{"formula": "ZrTi2O6", "sg": "Cm, No. 8", "xc": "r2SCAN+D3(BJ)", "static k value": 33.0}
{"formula": "beta-BeO", "case": "(110)-plane biaxial strain: +1.5%", "xc": "r2SCAN+D3(BJ)", "static k value": 6.9, "experiment": "unstrained BeO (P63mc): static permittivity = 6.8 (ceramic)"}
{"formula": "LaSbO4", "sg": "Cmmm, No. 65", "xc": "DFT-PBEsol", "remark": "doubtful", "static k value": 17.0}
{"formula": "Ba4BiP3O10", "sg": "P1, No. 1", "xc": "DFT-r2SCAN", "remark": "doubtful: this method may have relaxed the cell to another structure than the given one", "static k value": 16.4}
{"formula": "K2GeCl6", "sg": "I4/m", "case": "+4.5% shear strain between [100] and [001]", "xc": "DFT-PBEsol", "static k value": 7.5}
{"formula": "KAl2NbO6", "sg": "R3", "xc": "DFT-PBEsol", "static k value": 13.1}
{"formula": "RaCaSe2", "sg": "R-3m, No. 166", "case": "lattice fixed to that of RaPbSe2", "xc": "DFT-r2SCAN", "static k value": 14.0}
{"formula": "Li2CdCl2Br2", "sg": "Cmmm, No. 65", "xc": "DFT-PBEsol", "static k value": 17.2}
{"formula": "CdMg3S4", "sg": "Pmm2, No. 25", "xc": "DFT-r2SCAN", "static k value": 6.8}
{"formula": "ScAl2Ga2N5", "sg": "R3m, No. 160", "xc": "DFT-r2SCAN", "static k value": 9.9}
{"formula": "LaSeF", "sg": "P-6m2", "xc": "DFT (LDA)", "remark": "doubtful", "static k value": 16.6}
{"formula": "wurtzite MgTe", "xc": "DFT (LDA)", "static k value": 7.9, "experiment": "static permittivity = 6.1 (β, wurtzite)"}